DFT results

Si, F interstitial paired with a substitutional As impurity, lowest-energy configuration for each charge state; HSE06 hybrid DFT (remark: the pair may not be bound); ΔV_rel (q = +2, EF = EV): 15.9 Å^3; relaxation volume for q = +2, EF at the CBM: 10.3 Å^3; (dE_f/dε_∥)_min over orientations, (001) biaxial strain, tension positive, q = +2, EF = E_VBM: -124 meV/%; max. slope of formation energy vs. (001) biaxial tensile strain across orientational variants of the defect, q = +2, EF = VBM: -122 meV/%; lowest slope of formation energy vs. tensile strain among defect orientations, uniaxial stress along [110], charge +2, Fermi level at the valence band maximum: -101 meV/%; upper limit over orientations of the formation energy vs. tensile strain slope, uniaxial stress along [110], charge +2, Fermi energy at the valence band edge: -13 meV/%
SiC (P6₃mc, hexagonal), S on Si's site at the double Shockley stacking fault (6,2) on (0001), 4H polytype, Zhdanov notation read towards the Si face, charge state 0; r²SCAN (VASP); relaxation volume Ω_rel in the bulk-like region distant from the fault: 3.8 Å^3